Simulation summary

formula & symmetry & theory & result \\
\hline
YMg2Cu9 & P63/mmc & r2SCAN & Y 4d partial density of states at the Fermi level per eV per Y atom 0.94; Cu 3d partial density of states at the Fermi level per eV per Cu atom 0.10 \\
YRhAu$_{2}$ & P4/mmm & r2SCAN & Y 4d partial density of states at the Fermi level per eV per Y atom 0.090; Rh 4d partial density of states at the Fermi level per eV per Rh atom 0.068; Au 5d partial density of states at the Fermi level per eV per Au atom 0.046 \\
NbCoRuZn & F-43m & r2SCAN & Nb 4d partial density of states at the Fermi level per eV per Nb atom 0.20; Co 3d partial density of states at the Fermi level per eV per Co atom 0.24; Ru 4d partial density of states at the Fermi level per eV per Ru atom 0.18; Zn 3d partial density of states at the Fermi level per eV per Zn atom 0.007 \\
Cr4GaC2As & P-6m2 & r2SCAN & Cr 3d partial density of states at the Fermi level per eV per Cr atom 0.58; Ga 4s partial density of states at the Fermi level per eV per Ga atom 0.010; Ga 4p partial density of states at the Fermi level per eV per Ga atom 0.14; C 2p partial density of states at the Fermi level per eV per C atom 0.096; As 4s partial density of states at the Fermi level per eV per As atom 0.033; As 4p partial density of states at the Fermi level per eV per As atom 0.31 \\
RhPtZn & Cm & r2SCAN & Rh 4d partial density of states at the Fermi level per eV per Rh atom 0.90; Pt 5d partial density of states at the Fermi level per eV per Pt atom 0.43; Zn 3d partial density of states at the Fermi level per eV per Zn atom 0.009 \\
BaLaRh2N2 & P-4m2 & r2SCAN & Ba 5d partial density of states at the Fermi level per eV per Ba atom 0.18; La 5d partial density of states at the Fermi level per eV per La atom 0.19; La 4f partial density of states at the Fermi level per eV per La atom 0.044; Rh 4d partial density of states at the Fermi level per eV per Rh atom 0.49; N 2p partial density of states at the Fermi level per eV per N atom 0.24 \\
La$_{2}$RuAgZn & P2$_{1}$/m & r2SCAN & La 5d partial density of states at the Fermi level per eV per La atom 0.81; La 4f partial density of states at the Fermi level per eV per La atom 0.087; Ru 4d partial density of states at the Fermi level per eV per Ru atom 0.50; Ag 4d partial density of states at the Fermi level per eV per Ag atom 0.036; Zn 3d partial density of states at the Fermi level per eV per Zn atom 0.009 \\
Pd$_{2}$Cu$_{3}$Au$_{3}$ & Immm & r2SCAN & Pd 4d partial density of states at the Fermi level per eV per Pd atom 0.49; Cu 3d partial density of states at the Fermi level per eV per Cu atom 0.13; Au 5d partial density of states at the Fermi level per eV per Au atom 0.12 \\
Mg$_{6}$PdCd$_{2}$ & P-62m & r2SCAN & Pd 4d partial density of states at the Fermi level per eV per Pd atom 0.10; Cd 4d partial density of states at the Fermi level per eV per Cd atom 0.004 \\
CmIrO$_{4}$ & P2$_{1}$/c & r2SCAN & curium 6d projected DOS at the Fermi energy per eV per curium atom 0.038; curium 5f projected DOS at the Fermi energy per eV per curium atom 0.18; Ir 5d partial density of states at the Fermi level per eV per Ir atom 0.82; O 2p partial density of states at the Fermi level per eV per O atom 0.17 \\
IrPt$_{3}$Ge$_{4}$ & Pm & r2SCAN & Ir 5d partial density of states at the Fermi level per eV per Ir atom 0.39; Pt 5d partial density of states at the Fermi level per eV per Pt atom 0.24; Ge 4s partial density of states at the Fermi level per eV per Ge atom 0.064; Ge 4p partial density of states at the Fermi level per eV per Ge atom 0.16 \\
YMg$_{4}$Cu & Cmmm & r2SCAN & Y 4d partial density of states at the Fermi level per eV per Y atom 1.12; Cu 3d partial density of states at the Fermi level per eV per Cu atom 0.073 \\
Ti$_{5}$RuPd$_{4}$ & P4/mmm & r2SCAN & Ti 3d partial density of states at the Fermi level per eV per Ti atom 1.06; Ru 4d partial density of states at the Fermi level per eV per Ru atom 0.21; Pd 4d partial density of states at the Fermi level per eV per Pd atom 0.32 \\
Mg$_{5}$Zn$_{2}$In & I4/mcm & r2SCAN & Zn 3d partial density of states at the Fermi level per eV per Zn atom 0.005; In 5s partial density of states at the Fermi level per eV per In atom 0.073; In 5p partial density of states at the Fermi level per eV per In atom 0.49 \\
Sc$_{2}$Zn$_{5}$Al & Amm2 & r2SCAN & Sc 3d partial density of states at the Fermi level per eV per Sc atom 0.98; Zn 3d partial density of states at the Fermi level per eV per Zn atom 0.012; Al 3p partial density of states at the Fermi level per eV per Al atom 0.34 \\
K$_{2}$Cd$_{3}$SnP$_{4}$ & Cm & r2SCAN+rVV10 & Cd 4d partial density of states at the Fermi level per eV per Cd atom 0.004; Sn 5s partial density of states at the Fermi level per eV per Sn atom 0.015; Sn 5p partial density of states at the Fermi level per eV per Sn atom 0.010; P 3p partial density of states at the Fermi level per eV per P atom 0.060 \\
Ti6PdBi2 & P-62m & r2SCAN & Ti 3d partial density of states at the Fermi level per eV per Ti atom 0.89; Pd 4d partial density of states at the Fermi level per eV per Pd atom 0.13; Bi 6s partial density of states at the Fermi level per eV per Bi atom 0.004; Bi 6p partial density of states at the Fermi level per eV per Bi atom 0.043 \\
PbCrO$_{3}$ & Pm-3m & r2SCAN+U & Pb 6s partial density of states at the Fermi level per eV per Pb atom 0.021; Pb 6p partial density of states at the Fermi level per eV per Pb atom 0.13; Cr 3d partial density of states at the Fermi level per eV per Cr atom 1.22; O 2p partial density of states at the Fermi level per eV per O atom 0.38 \\
PdCu$_{5}$ & Amm2 & r2SCAN & Pd 4d partial density of states at the Fermi level per eV per Pd atom 0.25; Cu 3d partial density of states at the Fermi level per eV per Cu atom 0.10 \\
LiPdF$_{6}$ & R-3 & r2SCAN & Pd 4d partial density of states at the Fermi level per eV per Pd atom 1.71; F 2p partial density of states at the Fermi level per eV per F atom 0.53 \\
MgRh$_{6}$Ga$_{5}$ & Immm & r2SCAN & Rh 4d partial density of states at the Fermi level per eV per Rh atom 0.19; Ga 4s partial density of states at the Fermi level per eV per Ga atom 0.010; Ga 4p partial density of states at the Fermi level per eV per Ga atom 0.089 \\
Y2MnPt7P3 & I-4m2 & r2SCAN & Y 4d partial density of states at the Fermi level per eV per Y atom 0.37; Mn 3d partial density of states at the Fermi level per eV per Mn atom 0.072; Pt 5d partial density of states at the Fermi level per eV per Pt atom 0.35; P 3p partial density of states at the Fermi level per eV per P atom 0.25 \\
Ni2Te3 & R-3m & r2SCAN+rVV10 & Ni 3d partial density of states at the Fermi level per eV per Ni atom 0.54; Te 5s partial density of states at the Fermi level per eV per Te atom 0.029; Te 5p partial density of states at the Fermi level per eV per Te atom 0.45 \\
BaMg$_{4}$AuZn$_{2}$ & R-3m & r2SCAN & Ba 5d partial density of states at the Fermi level per eV per Ba atom 1.32; Au 5d partial density of states at the Fermi level per eV per Au atom 0.034; Zn 3d partial density of states at the Fermi level per eV per Zn atom 0.004 \\